DFT results

Calculations on SnTeS₄ (P2/m) with r2SCAN+rVV10 yield an energy above hull of 57 meV/atom, a cohesive energy of 3.25 eV/atom, a density of 4.33 g/cm³ and a formation energy with spin-orbit coupling of -0.193 eV/atom.